Computed values

formula & system & method & remark & alloy formation energy referenced to the corresponding WMo2S6 and WRe2S6 sheets [meV per atom] \\
\hline
WReMoS6 & free-standing 2D crystal & RPBE & doubtful: the cell and its end members may not have kept one structure & 3.616 \\